Computed values

[DSH] cadmium metaniobate (CdNb2O6) (space group C2/m), -3.6% biaxial strain in the (001) plane: photon energy at which the absorption coefficient reaches 10 μm⁻¹ = 6.622 eV, R at 589 nm = 11.38 %, n(589 nm) = 2.018, k (589 nm) = 0.000, n(193 nm) = 2.742, k (193 nm) = 0.035
[DFT-PBEsol] SrAu2GeS4 (space group I222): photon energy at which the absorption coefficient reaches 10 μm⁻¹ = 2.228 eV, R at 589 nm = 31.61 %, n(589 nm) = 3.552, k (589 nm) = 0.230, n(193 nm) = 2.034, k (193 nm) = 1.992
[DFT (r2SCAN)] K2MgCl2I2 (space group I4/mmm), at 1.5 GPa: photon energy at which the absorption coefficient reaches 10 μm⁻¹ = 5.824 eV, R at 589 nm = 8.971 %, n(589 nm) = 1.855, k (589 nm) = 0.000, n(193 nm) = 2.769, k (193 nm) = 0.407
[DFT (r2SCAN)] CsNbN2 (space group Fd-3m): photon energy at which the absorption coefficient reaches 10 μm⁻¹ = 2.283 eV, R at 589 nm = 28.76 %, n(589 nm) = 3.301, n(193 nm) = 1.924, k (193 nm) = 1.050